DFT results

HSE06 hybrid DFT run on IrPS (P2₁3, #198) finished: computed band-gap energy = 2.9 eV